{"compound": "a-InGaZnO4 cooled at a rate of 3 × 10¹² K/s", "system": "Ga atom (bonded to 4 O; 3.65 Å from the defect) at an O vacancy (charge 0; the missing O was bonded to 1 In and 2 Ga; nearest metals Ga at 1.5 Å, Ga at 1.7 Å, In at 2.4 Å, In at 3.2 Å and Ga at 3.6 Å)", "method": "r2SCAN", "remark": "not checked against measurements; a learned potential made the glass; with the core hole its sign may differ", "initial-state Ga 1s core-level binding energy shift relative to the Ga average in the defect-free film [eV]": -0.09, "change in the atom's initial-state Ga 1s binding energy on introducing the defect [eV]": -0.08}
{"compound": "amorphous In-Ga-Zn oxide (In:Ga:Zn = 1:3:2)", "system": "Ga atom (bonded to 4 O; 3.91 Å from the defect) at an O vacancy (charge +2; the missing O was bonded to 2 In and 2 Zn; nearest metals In at 2.0 Å, In at 2.2 Å, Zn at 2.7 Å, Zn at 3.2 Å and Zn at 3.7 Å)", "method": "r2SCAN", "remark": "not checked against measurements; a learned potential made the glass; without the cell's charged background, about 0.2 eV higher per unit of positive charge; with the core hole its sign may differ", "initial-state Ga 1s core-level binding energy shift relative to the Ga average in the defect-free film [eV]": -0.20, "change in the atom's initial-state Ga 1s binding energy on introducing the defect [eV]": -0.09}
{"compound": "amorphous Ga2O3", "system": "Ga atom (with a share of the trapped electrons; neighbours O at 1.83, 1.89 and 1.97 Å; nearest metal Ga at 2.45 Å; 1.73 Å from the defect) at an O vacancy (charge 0; the missing O was bonded to 3 Ga; nearest metals Ga at 1.3 Å, Ga at 1.7 Å, Ga at 3.0 Å, Ga at 3.2 Å and Ga at 3.3 Å)", "method": "r2SCAN", "remark": "not checked against measurements; a learned potential made the glass; includes a lasting rearrangement of the glass; with the core hole its sign may differ", "initial-state Ga 1s core-level binding energy shift relative to the Ga average in the defect-free film [eV]": 0.15, "change in the atom's initial-state Ga 1s binding energy on introducing the defect [eV]": -0.01}